First-principles data

SnPtS<sub>3</sub>Se (Cm, No. 8), ε = +3% along [001], all other strain components zero; r2SCAN+D3(BJ) (remark: without LO-TO splitting); highest Γ-point phonon frequency 326 cm-1
FrInSe2 (R-3m); DFT (PBEsol) (remark: without LO-TO splitting); highest Γ-point phonon frequency 177 cm-1